Relaxed structures from a DFT study of interstitial C near the interface of SiO2 on the polar faces of 4H-SiC (model 3)

They can include metastable forms and reference structures, such as a clean host or a free molecule. Learned potentials proposed many of the starting structures, and made any amorphous part.

A periodic cell (C92H8O62Si119, charge -3, net moment 1 μB), relaxed in r2SCAN:
281
Lattice="11.0972 0 0 -0.4268 11.089 0 -0.2774 0.1456 26.3739" pbc="T T T"
C 4.12 4.51 0.594
C 3.248 7.501 0.598
C 0.004 0.062 0.727
C 8.002 0.791 0.658
C 5.005 1.531 0.687
C 1.935 2.197 0.729
C 10.109 3.021 0.723
C 7.119 3.757 0.719
C 1.137 5.231 0.729
C 5.488 9.639 0.679
C 9.279 5.982 0.805
C 6.291 6.71 0.765
C 0.313 8.182 0.784
C 8.485 8.969 0.812
C 2.383 10.422 0.81
Si 3.696 2.764 1.212
Si 9.74 1.272 1.259
Si 6.715 2.019 1.321
Si 0.707 3.509 1.326
Si 8.836 4.249 1.333
Si 5.836 4.985 1.318
Si 2.851 5.75 1.254
Si 4.989 7.947 1.305
Si 4.167 10.885 1.266
Si -0.118 6.466 1.367
Si 8.006 7.206 1.359
Si 2.009 8.671 1.373
Si 10.203 9.454 1.392
Si 7.15 10.188 1.355
Si 1.598 0.555 1.594
C 3.711 2.772 3.143
C 9.715 1.284 3.187
C 6.714 2.024 3.2
C 0.737 3.51 3.217
C 8.847 4.245 3.219
C 5.848 4.988 3.199
C 2.874 5.74 3.167
C -0.105 6.469 3.247
C 8.004 7.219 3.235
C 5 7.947 3.199
C 7.156 10.166 3.229
C 4.152 10.896 3.181
C 2.027 8.678 3.253
C 10.164 9.435 3.268
C 1.601 0.555 3.385
Si 6.288 0.305 3.829
Si 8.428 2.518 3.828
Si 5.428 3.261 3.814
Si 2.454 4.01 3.814
Si 7.567 5.479 3.838
Si 4.578 6.222 3.828
Si 6.718 8.439 3.847
Si 3.734 9.181 3.845
Si 3.338 1.059 3.865
Si 0.303 1.803 3.89
Si 10.558 4.745 3.852
Si 1.604 6.955 3.859
Si 9.718 7.707 3.871
Si 0.76 9.899 3.927
Si 8.87 10.66 3.859
C 6.309 0.307 5.726
C 8.445 2.524 5.727
C 5.45 3.269 5.712
C 2.47 4.013 5.721
C 10.581 4.752 5.747
C 7.587 5.487 5.731
C 4.595 6.228 5.724
C 6.731 8.44 5.737
C 3.749 9.185 5.742
C 3.337 1.06 5.753
C 0.329 1.802 5.771
C 1.621 6.962 5.754
C 9.728 7.708 5.76
C 0.77 9.916 5.799
C 8.878 10.663 5.751
Si 6.73 2.037 6.341
Si 5.873 4.995 6.347
Si 1.62 0.568 6.391
Si 9.722 1.299 6.374
Si 3.749 2.788 6.361
Si 0.766 3.526 6.377
Si 8.87 4.255 6.353
Si 2.897 5.731 6.37
Si -0.088 6.478 6.381
Si 8.015 7.212 6.365
Si 5.022 7.948 6.364
Si 2.049 8.684 6.396
Si 10.153 9.43 6.397
Si 7.163 10.163 6.357
Si 4.178 10.908 6.368
C 9.722 1.298 8.247
C 6.724 2.036 8.223
C 3.737 2.789 8.243
C 8.875 4.261 8.231
C 5.867 4.998 8.231
C 8.018 7.215 8.245
C 5.014 7.945 8.25
C 7.158 10.158 8.236
C 4.166 10.906 8.248
C 1.611 0.569 8.282
C 0.763 3.527 8.266
C 2.888 5.736 8.261
C -0.087 6.487 8.269
C 2.041 8.688 8.284
C 10.155 9.434 8.28
Si 8.012 0.798 8.848
Si 7.161 3.772 8.84
Si 10.995 0.073 8.915
Si 5.007 1.55 8.862
Si 2.043 2.298 8.911
Si 10.146 3.023 8.878
Si 4.162 4.504 8.893
Si 1.184 5.253 8.909
Si 9.303 5.989 8.883
Si 6.311 6.722 8.87
Si 3.31 7.452 8.915
Si 0.335 8.208 8.933
Si 8.449 8.937 8.897
Si 5.448 9.672 8.87
Si 2.462 10.416 8.905
C 8.005 0.789 10.71
C 4.994 1.549 10.739
C 7.165 3.775 10.702
C 6.319 6.726 10.742
C 5.445 9.665 10.748
C -0.108 0.082 10.816
C 2.045 2.306 10.813
C 10.143 3.017 10.757
C 4.157 4.507 10.788
C 1.178 5.258 10.802
C 9.32 5.994 10.763
C 3.301 7.449 10.819
C 0.341 8.222 10.848
C 8.462 8.934 10.782
C 2.457 10.421 10.798
Si 6.725 2.039 11.271
Si 1.607 0.578 11.425
Si 9.669 1.309 11.414
Si 0.738 3.535 11.408
Si 8.871 4.269 11.361
Si 5.892 5 11.354
Si 8.032 7.194 11.42
Si 5.029 7.933 11.381
Si 7.162 10.157 11.358
Si 4.177 10.905 11.38
Si 3.763 2.794 11.466
Si 2.875 5.718 11.471
Si -0.088 6.492 11.463
Si 2.054 8.71 11.484
Si 10.151 9.453 11.486
C 6.718 2.009 13.063
C 8.9 4.273 13.188
C 5.873 4.997 13.172
C 5.035 7.905 13.246
C 7.149 10.136 13.22
C 1.609 0.609 13.306
C 9.622 1.308 13.318
C 0.716 3.544 13.281
C 8.047 7.181 13.274
C 4.2 10.899 13.26
C 3.791 2.791 13.427
C 2.865 5.7 13.418
C -0.059 6.508 13.379
C 2.091 8.74 13.42
C 10.172 9.477 13.433
Si 6.341 0.351 13.749
Si 0.234 1.82 13.817
Si 4.639 6.161 13.849
Si 6.766 8.373 13.793
Si 3.366 1.039 13.897
Si 8.267 2.653 13.889
Si 5.665 3.293 13.921
Si 10.513 4.782 13.901
Si 8.798 10.669 13.943
Si 2.4 3.933 14.017
Si 1.652 7.015 14.033
Si 9.697 7.708 13.97
Si 3.872 9.179 13.959
Si 0.805 10.01 14.034
Si 7.545 5.299 14.059
C 7.13 3.575 15.145
O 6.482 0.517 15.367
O 0.066 1.927 15.427
O 6.727 8.284 15.417
O 3.424 0.835 15.517
O 10.286 4.862 15.548
O 4.764 6.01 15.467
H 9.67 7.681 15.455
O 4.248 9.162 15.594
O 8.512 10.643 15.575
O 2.072 3.662 15.655
O 1.783 7.216 15.674
O 0.993 10.253 15.681
H 7.158 3.627 16.225
Si 7.183 11.095 16.41
Si 1.02 2.68 16.486
Si 5.599 8.771 16.468
Si 2.379 0.175 16.562
Si 10.575 4.905 17.133
Si 4.729 6.104 17.061
Si 1.887 6.83 17.246
O 6.38 9.952 17.25
O 1.683 1.462 17.276
O 8.078 1.175 17.393
O 0.064 3.452 17.528
O 0.641 5.907 17.538
O 5.297 7.559 17.489
O 3.21 5.977 17.556
O 5.546 4.894 17.709
O 2.64 10.585 17.829
O 9.421 5.444 18.136
O 1.808 7.966 18.391
O 7.009 3.104 18.806
Si 7.646 1.618 18.876
Si 5.733 4.038 19.061
O 4.409 3.196 19.419
Si 2.424 10.84 19.445
O 6.596 0.574 19.48
O 10.597 7.574 19.547
Si 9.795 6.147 19.577
Si 0.944 8.338 19.721
O 8.995 1.691 19.765
O 1.047 9.963 19.781
O 4.411 9.061 19.887
O 2.669 1.3 19.957
O 8.362 6.434 20.233
C 4.02 10.391 20.17
O 6.035 5.072 20.262
O 10.605 5.043 20.473
Si 3.768 2.3 20.628
Si 5.936 0.336 21.001
Si 6.96 6.171 20.963
O 6.237 7.576 21.063
O 1.493 7.868 21.178
Si 5.101 8.67 21.313
Si 8.82 1.655 21.378
O 4.926 1.573 21.465
O 3.063 3.282 21.684
O 7.351 1.177 21.776
O 9.293 3.144 21.896
Si 10.413 4.306 21.912
O 5.817 10.007 21.896
O 9.944 0.637 21.98
O 2.494 5.761 22.186
O 3.939 7.982 22.214
Si 2.458 7.362 22.361
O 0.716 3.814 22.544
O 7.252 5.639 22.457
Si 2.275 4.244 22.669
O 9.882 5.446 22.936
O 8.732 9.579 23.277
Si 9.405 11.049 23.421
Si 8.428 5.736 23.532
O 1.947 7.723 23.899
O -0.211 11.069 24.089
O 2.81 4.15 24.214
O 8.558 7.183 24.204
O 8.929 0.822 24.442
Si 8.015 8.666 24.398
O 6.407 8.58 24.537
O 5.423 4.393 24.62
O 6.961 2.399 24.685
O 8.077 4.71 24.71
O 3.991 6.459 24.747
O 3.913 9.158 24.711
O 5.904 11.077 24.676
Si 3.964 4.878 25.11
Si 3.109 7.789 25.077
Si 7.509 0.985 25.182
Si 5.357 9.657 25.204
Si 6.808 3.875 25.256
Si 0.768 0.41 25.537
O 1.319 1.982 25.681
O 8.539 9.326 25.774
O 1.69 10.558 25.759
H 4.748 1.661 25.962
H 9.858 3.204 26
H 0.8 5.373 26.005
H 6.037 6.855 26.045
H 9.037 6.151 26.094
H 0.039 8.34 26.06

A periodic cell (C92H8O62Si119, charge +2), relaxed in r2SCAN:
281
Lattice="11.0972 0 0 -0.4268 11.089 0 -0.2774 0.1456 26.3739" pbc="T T T"
C 8.001 0.79 0.632
C 4.092 4.499 0.626
C 3.27 7.484 0.569
C 5.509 9.683 0.607
C 0.034 0.051 0.725
C 5.005 1.533 0.698
C 10.116 3.015 0.714
C 7.098 3.76 0.677
C 1.141 5.224 0.745
C 6.304 6.715 0.742
C 1.949 2.189 0.759
C 9.287 5.963 0.781
C 0.326 8.169 0.786
C 8.515 8.983 0.817
C 2.406 10.408 0.825
Si 9.779 1.267 1.264
Si 6.703 2.035 1.322
Si 3.696 2.758 1.262
Si 0.715 3.502 1.34
Si 8.832 4.242 1.316
Si 5.824 4.992 1.316
Si 2.846 5.742 1.282
Si 8.025 7.2 1.343
Si 5.005 7.944 1.274
Si 4.167 10.897 1.279
Si -0.115 6.454 1.373
Si 2.021 8.655 1.369
Si 10.233 9.444 1.413
Si 7.175 10.18 1.35
Si 1.618 0.545 1.618
C 9.722 1.271 3.182
C 6.723 2.017 3.195
C 3.719 2.759 3.175
C 0.743 3.496 3.228
C 8.847 4.233 3.206
C 5.853 4.982 3.195
C 2.879 5.733 3.183
C 8.015 7.214 3.222
C 5.01 7.95 3.171
C 7.161 10.163 3.216
C 4.168 10.885 3.187
C -0.102 6.456 3.251
C 2.039 8.663 3.252
C 10.179 9.424 3.281
C 1.612 0.538 3.404
Si 6.299 0.293 3.849
Si 8.438 2.507 3.837
Si 5.433 3.256 3.829
Si 2.454 4 3.839
Si 7.574 5.473 3.841
Si 4.581 6.219 3.832
Si 6.724 8.43 3.842
Si 3.342 1.044 3.891
Si 0.311 1.789 3.906
Si 10.562 4.733 3.864
Si 1.606 6.943 3.879
Si 9.726 7.692 3.883
Si 3.741 9.166 3.859
Si 0.769 9.881 3.95
Si 8.88 10.648 3.869
C 6.307 0.287 5.739
C 8.443 2.505 5.733
C 5.45 3.251 5.724
C 2.468 3.995 5.739
C 7.584 5.469 5.734
C 4.594 6.215 5.728
C 6.728 8.423 5.736
C 3.337 1.037 5.774
C 0.326 1.78 5.784
C 10.577 4.732 5.756
C 1.617 6.946 5.768
C 9.726 7.689 5.771
C 3.748 9.167 5.754
C 0.769 9.894 5.82
C 8.874 10.641 5.76
Si 1.619 0.545 6.413
Si 9.72 1.277 6.389
Si 6.732 2.015 6.357
Si 3.749 2.767 6.379
Si 0.764 3.507 6.393
Si 8.871 4.236 6.364
Si 5.874 4.979 6.357
Si 2.895 5.716 6.385
Si -0.088 6.457 6.397
Si 8.015 7.194 6.373
Si 5.023 7.931 6.378
Si 2.051 8.662 6.418
Si 10.151 9.408 6.417
Si 7.164 10.142 6.376
Si 4.18 10.886 6.391
C 6.735 2.009 8.241
C 8.885 4.237 8.246
C 5.877 4.976 8.245
C 1.621 0.544 8.307
C 9.731 1.27 8.265
C 3.749 2.762 8.263
C 0.777 3.503 8.283
C 2.899 5.715 8.277
C -0.075 6.464 8.287
C 8.027 7.192 8.258
C 5.026 7.924 8.268
C 2.053 8.665 8.308
C 10.161 9.409 8.308
C 7.171 10.13 8.264
C 4.178 10.881 8.275
Si 7.171 3.743 8.849
Si 8.024 0.772 8.871
Si 5.02 1.525 8.886
Si 2.056 2.272 8.932
Si 10.162 2.994 8.885
Si 4.169 4.479 8.903
Si 1.198 5.228 8.925
Si 9.315 5.968 8.889
Si 6.323 6.702 8.882
Si 3.324 7.428 8.937
Si 8.46 8.904 8.926
Si 5.461 9.645 8.898
Si 2.475 10.391 8.931
Si -0.517 11.136 8.938
Si 0.348 8.184 8.953
C 8.024 0.758 10.746
C 7.181 3.743 10.718
C 5.016 1.52 10.776
C 2.065 2.274 10.846
C 10.171 2.982 10.767
C 4.167 4.476 10.802
C 1.2 5.228 10.829
C 9.34 5.969 10.777
C 6.337 6.702 10.765
C 8.479 8.891 10.842
C 5.464 9.634 10.789
C 2.478 10.393 10.832
C 3.323 7.42 10.855
C 0.364 8.195 10.876
C -0.517 11.141 10.852
Si 6.744 2.009 11.301
Si 8.903 4.234 11.326
Si 5.894 4.973 11.329
Si 9.691 1.282 11.432
Si 0.762 3.503 11.429
Si 8.048 7.145 11.444
Si 5.046 7.903 11.418
Si 7.179 10.124 11.393
Si 4.194 10.876 11.413
Si 1.629 0.545 11.459
Si 3.781 2.765 11.486
Si 2.895 5.69 11.497
Si -0.063 6.465 11.473
Si 2.076 8.684 11.514
Si 10.18 9.421 11.516
C 6.745 1.987 13.118
C 8.937 4.244 13.156
C 5.882 4.976 13.152
C 0.737 3.508 13.318
C 5.061 7.865 13.308
C 7.176 10.098 13.273
C 4.222 10.868 13.31
C 1.635 0.575 13.354
C 9.645 1.289 13.362
C -0.034 6.477 13.395
C 8.06 7.097 13.375
C 3.818 2.768 13.481
C 2.894 5.667 13.475
C 2.117 8.711 13.466
C 10.198 9.441 13.479
Si 6.359 0.319 13.777
Si 3.389 1.01 13.945
Si 0.268 1.785 13.862
Si 8.317 2.642 13.876
Si 5.673 3.289 13.913
Si 10.546 4.754 13.905
Si 7.567 5.258 13.895
Si 4.662 6.12 13.91
Si 6.78 8.339 13.855
Si 9.747 7.671 14.026
Si 3.894 9.146 14.009
Si 8.834 10.639 13.968
Si 2.414 3.904 14.07
Si 1.671 6.985 14.056
Si 0.84 9.977 14.095
C 7.195 3.72 15.134
O 6.503 0.51 15.414
O 0.107 1.854 15.481
O 10.265 4.841 15.549
O 4.884 5.891 15.539
H 9.732 7.648 15.51
O 6.777 8.252 15.49
O 3.448 0.815 15.578
O 8.564 10.62 15.622
O 2.072 3.628 15.716
O 1.753 7.187 15.703
O 4.291 9.124 15.66
O 1.046 10.218 15.763
H 7.206 3.745 16.22
Si 7.22 11.039 16.396
Si 1.028 2.639 16.543
Si 5.633 8.716 16.527
Si 2.412 0.159 16.63
Si 10.556 4.886 17.131
Si 4.725 6.031 17.13
O 8.069 1.25 17.326
Si 1.861 6.793 17.261
O 6.418 9.941 17.31
O 1.711 1.435 17.377
O 0.012 3.415 17.548
O 0.622 5.867 17.594
O 3.191 5.95 17.558
O 5.326 7.492 17.551
O 5.392 4.787 17.948
O 2.774 10.587 17.9
C 4.958 1.358 17.998
O 9.351 5.462 18.067
O 1.815 7.927 18.425
O 5.847 0.981 18.628
Si 7.677 1.821 18.721
O 7.123 3.257 19.033
Si 5.757 4.149 19.375
Si 9.625 6.309 19.45
O 10.506 7.684 19.415
Si 2.594 10.552 19.517
Si 0.895 8.264 19.725
O 8.499 1.144 19.873
O 8.164 6.784 19.93
O 1.155 9.882 19.884
O 3.851 9.654 20.033
O 4.745 3.077 20.064
O 3.2 0.94 20.202
O 6.048 5.307 20.431
O 10.329 5.258 20.485
O 5.913 7.995 20.52
Si 6.819 6.689 20.785
Si 3.899 2.108 21.087
Si 4.727 8.889 21.145
O 1.307 7.675 21.186
Si 8.812 1.539 21.425
O 9.235 3.077 21.5
Si 10.201 4.357 21.814
O 2.856 2.996 21.902
O 10.005 0.625 21.972
O 3.793 7.922 22.014
O 2.531 5.613 22.102
O 5.434 10.035 22.081
O 7.429 1.146 22.18
O 4.864 1.395 22.213
Si 2.371 7.209 22.308
O 0.521 3.922 22.448
O 7.179 6.578 22.352
Si 6.069 0.427 22.629
Si 2.106 4.178 22.707
O 9.438 5.205 22.938
O 8.823 9.598 23.255
Si 9.537 11.036 23.433
Si 8.168 5.997 23.474
O 1.981 7.578 23.872
O -0.093 11.098 24.073
O 2.53 4.199 24.282
O 8.747 7.251 24.3
O 9.012 0.795 24.43
Si 8.148 8.718 24.433
O 5.858 11.213 24.364
O 7.389 5.111 24.539
O 6.527 8.718 24.49
O 7.212 2.514 24.618
O 5.104 3.916 24.648
O 3.985 9.039 24.614
O 4.045 6.332 24.729
Si 3.154 7.675 25.043
Si 3.813 4.763 25.139
Si 7.641 1.089 25.192
Si 6.62 3.891 25.224
Si 5.366 9.644 25.152
Si 0.842 0.404 25.56
O 1.38 1.971 25.706
O 8.595 9.426 25.795
O 1.756 10.543 25.764
H 4.713 1.681 25.974
H 9.891 3.197 25.99
H 0.812 5.366 26.02
H 6.055 6.829 26.022
H 9.06 6.124 26.067
H 0.049 8.323 26.062

A periodic cell (C92H8O62Si119, charge +2), relaxed in r2SCAN:
281
Lattice="11.0972 0 0 -0.4268 11.089 0 -0.2774 0.1456 26.3739" pbc="T T T"
C 8.005 0.786 0.636
C 4.112 4.504 0.612
C 3.264 7.492 0.576
C 5.509 9.685 0.599
C 0.035 0.053 0.73
C 5.012 1.538 0.689
C 1.953 2.191 0.75
C 10.121 3.016 0.714
C 7.118 3.762 0.671
C 1.147 5.226 0.74
C 6.309 6.717 0.733
C 9.294 5.967 0.788
C 0.327 8.174 0.784
C 8.509 8.993 0.813
C 2.41 10.412 0.831
Si 3.701 2.763 1.248
Si 9.781 1.269 1.265
Si 6.71 2.039 1.315
Si 0.72 3.504 1.335
Si 8.844 4.245 1.321
Si 5.838 4.991 1.307
Si 2.853 5.744 1.274
Si 8.028 7.205 1.337
Si 5.005 7.946 1.269
Si 4.171 10.903 1.276
Si -0.109 6.458 1.373
Si 2.019 8.662 1.376
Si 10.231 9.447 1.409
Si 7.171 10.182 1.358
Si 1.621 0.551 1.619
C 9.723 1.275 3.181
C 6.725 2.022 3.19
C 3.721 2.764 3.165
C 0.745 3.5 3.224
C 8.852 4.237 3.208
C 5.858 4.986 3.188
C 2.882 5.735 3.176
C -0.098 6.461 3.25
C 8.015 7.22 3.218
C 5.011 7.954 3.167
C 7.158 10.168 3.22
C 4.169 10.89 3.183
C 2.038 8.667 3.256
C 10.176 9.427 3.278
C 1.613 0.543 3.404
Si 6.298 0.3 3.848
Si 8.438 2.511 3.835
Si 5.435 3.261 3.823
Si 2.457 4.004 3.833
Si 7.577 5.477 3.837
Si 4.583 6.222 3.825
Si 6.723 8.434 3.841
Si 3.342 1.05 3.887
Si 0.311 1.794 3.904
Si 10.565 4.737 3.863
Si 1.609 6.946 3.877
Si 9.726 7.696 3.881
Si 3.742 9.171 3.856
Si 0.767 9.886 3.949
Si 8.878 10.652 3.868
C 6.305 0.293 5.737
C 8.442 2.509 5.731
C 5.448 3.256 5.718
C 2.468 3.999 5.734
C 7.583 5.475 5.731
C 4.593 6.219 5.722
C 6.726 8.427 5.734
C 3.335 1.043 5.77
C 0.324 1.785 5.782
C 10.577 4.737 5.754
C 1.617 6.95 5.765
C 9.724 7.693 5.769
C 3.746 9.172 5.75
C 0.767 9.899 5.818
C 8.872 10.646 5.758
Si 1.617 0.55 6.41
Si 9.718 1.282 6.386
Si 6.73 2.021 6.354
Si 3.748 2.772 6.375
Si 0.764 3.511 6.39
Si 8.87 4.241 6.361
Si 5.872 4.984 6.353
Si 2.895 5.72 6.381
Si -0.089 6.462 6.394
Si 8.013 7.199 6.371
Si 5.021 7.936 6.375
Si 2.049 8.667 6.415
Si 10.149 9.412 6.415
Si 7.161 10.146 6.373
Si 4.178 10.891 6.388
C 6.731 2.014 8.237
C 8.881 4.242 8.242
C 5.873 4.981 8.24
C 1.618 0.549 8.303
C 9.728 1.275 8.262
C 3.745 2.767 8.258
C 0.774 3.508 8.28
C 2.896 5.719 8.273
C -0.078 6.469 8.284
C 8.023 7.198 8.255
C 5.021 7.928 8.265
C 2.049 8.67 8.305
C 10.157 9.415 8.306
C 7.167 10.135 8.261
C 4.174 10.886 8.271
Si 7.166 3.749 8.844
Si -0.094 0.052 8.937
Si 8.02 0.777 8.867
Si 5.015 1.53 8.882
Si 2.053 2.277 8.929
Si 10.159 2.999 8.881
Si 4.165 4.484 8.899
Si 1.194 5.233 8.922
Si 9.311 5.973 8.887
Si 6.319 6.707 8.878
Si 3.32 7.433 8.933
Si 8.456 8.909 8.924
Si 5.456 9.651 8.894
Si 2.47 10.396 8.927
Si 0.343 8.19 8.951
C 8.019 0.764 10.742
C 7.175 3.75 10.711
C 5.009 1.526 10.77
C 2.06 2.279 10.843
C 10.165 2.987 10.763
C 4.161 4.481 10.799
C 1.193 5.233 10.827
C 9.333 5.976 10.774
C 6.332 6.708 10.761
C 8.474 8.897 10.841
C 5.457 9.64 10.784
C 2.471 10.398 10.827
C 3.316 7.425 10.851
C 0.356 8.2 10.874
C -0.522 11.147 10.852
Si 6.738 2.016 11.292
Si 8.896 4.24 11.32
Si 5.888 4.979 11.325
Si 9.686 1.287 11.429
Si 0.756 3.508 11.427
Si 8.041 7.151 11.443
Si 5.04 7.909 11.412
Si 7.173 10.13 11.388
Si 4.186 10.882 11.406
Si 1.625 0.551 11.459
Si 3.775 2.77 11.483
Si 2.889 5.694 11.494
Si -0.071 6.47 11.471
Si 2.067 8.689 11.508
Si 10.173 9.427 11.518
C 6.737 1.995 13.107
C 8.926 4.25 13.147
C 5.874 4.983 13.149
C 0.729 3.511 13.315
C 5.051 7.872 13.301
C 7.167 10.106 13.268
C 4.211 10.874 13.302
C 1.632 0.581 13.353
C 9.638 1.295 13.36
C -0.045 6.48 13.393
C 8.049 7.105 13.377
C 3.812 2.774 13.479
C 2.885 5.672 13.472
C 2.105 8.714 13.457
C 10.189 9.45 13.486
Si 6.347 0.328 13.762
Si 6.769 8.349 13.85
Si 0.263 1.787 13.86
Si 8.308 2.649 13.869
Si 5.665 3.294 13.908
Si 10.535 4.755 13.898
Si 7.559 5.262 13.893
Si 4.653 6.127 13.904
Si 3.385 1.017 13.953
Si 9.738 7.677 14.027
Si 3.877 9.151 13.99
Si 8.822 10.649 13.97
Si 2.406 3.908 14.068
Si 1.659 6.989 14.053
Si 0.837 9.986 14.099
C 7.186 3.723 15.128
O 6.48 0.537 15.396
O 0.111 1.841 15.479
O 10.239 4.828 15.538
O 4.879 5.911 15.534
H 9.724 7.648 15.512
O 6.755 8.279 15.489
O 3.462 0.831 15.587
O 4.253 9.124 15.645
O 8.53 10.643 15.625
O 2.062 3.63 15.712
O 1.734 7.19 15.7
O 1.062 10.228 15.761
H 7.189 3.738 16.214
Si 7.181 11.076 16.383
Si 1.028 2.629 16.542
Si 5.584 8.71 16.505
Si 2.434 0.16 16.641
Si 10.528 4.863 17.12
Si 4.705 6.032 17.126
Si 1.832 6.774 17.253
O 6.36 9.961 17.289
O 8.022 1.212 17.388
O 1.724 1.438 17.379
O -0.007 3.397 17.536
O 3.169 5.938 17.541
O 5.291 7.504 17.549
O 0.592 5.848 17.572
O 5.38 4.796 17.938
O 2.768 10.568 17.908
O 9.318 5.43 18.055
O 1.777 7.885 18.436
Si 7.776 1.83 18.796
O 7.072 3.209 19.001
O 6.431 0.59 19.346
Si 5.705 4.074 19.334
C 6.079 10.519 19.434
Si 9.607 6.218 19.469
O 10.469 7.609 19.452
Si 2.58 10.493 19.513
Si 0.86 8.209 19.742
O 8.867 1.458 19.867
O 4.695 2.963 19.943
O 1.139 9.823 19.893
O 8.148 6.64 20.014
O 3.832 9.556 20.024
O 3.182 0.841 20.263
O 10.356 5.108 20.415
O 5.992 5.181 20.455
O 5.871 7.844 20.618
Si 6.785 6.536 20.852
Si 3.913 2.05 21.049
O 1.271 7.618 21.204
Si 4.713 8.821 21.171
Si 8.912 1.62 21.487
O 9.21 3.153 21.829
O 2.915 2.98 21.881
Si 10.277 4.394 21.861
O 10.073 0.651 22.01
O 7.485 1.066 22.062
O 2.562 5.606 22.128
O 3.738 7.944 22.077
O 5.432 10.005 22.059
O 4.929 1.388 22.173
Si 2.335 7.193 22.341
O 7.153 6.399 22.419
O 0.586 3.899 22.47
Si 6.116 0.402 22.593
Si 2.174 4.151 22.708
O 9.661 5.481 22.865
O 8.765 9.62 23.254
Si 8.278 5.979 23.484
Si 9.534 11.031 23.451
O 1.928 7.572 23.899
O -0.104 11.038 24.104
O 2.625 4.158 24.276
O 8.689 7.27 24.347
O 5.886 11.173 24.331
O 9.014 0.83 24.422
Si 8.091 8.733 24.431
O 7.731 4.912 24.529
O 6.472 8.682 24.47
O 7.1 2.438 24.617
O 5.228 4.107 24.602
O 3.936 9.074 24.622
O 4.023 6.382 24.729
Si 3.868 4.806 25.127
Si 3.115 7.703 25.053
Si 5.34 9.638 25.139
Si 7.634 1.057 25.195
Si 6.706 3.889 25.211
Si 0.841 0.394 25.569
O 1.375 1.965 25.698
O 8.522 9.473 25.784
O 1.758 10.541 25.773
H 4.725 1.683 25.963
H 9.891 3.2 25.989
H 0.815 5.37 26.015
H 6.056 6.837 26.012
H 9.069 6.121 26.076
H 0.052 8.328 26.06
